Calculated properties

interfacial F in the Ru(0001)/Ti(0001) coincidence cell, 1.01 nm² of interface per solute atom, supercell with 16:13 surface cells, rotation angle 13.9°, in-plane strains in Ti of 2.2% and 2.2% / r2SCAN (remark: this method missed its lab check; an idealized interface, with no sites tried inside the Ti; a lower structure may exist; a lower, rearranged form isn't counted; the conductor would break within itself first) / change in Griffith work of interfacial separation per solute atom (Rice-Wang, negative if embrittling), solute on the ruthenium fracture surface 0.40 eV / Δ(2γ_int), solute on the Ru fracture surface 0.06 J m-2